DFT results

crystal & symmetry & system & method & surface energy relative to the bulk and H2 molecules [J/m²] \\
\hline
(110)-oriented ordered Si$_{0.5}$Sn$_{0.5}$ surface & Pnnm, no. 58 & 9.8 Å layer with hydrogen surface passivation & GGA-PBEsol & 0.453 \\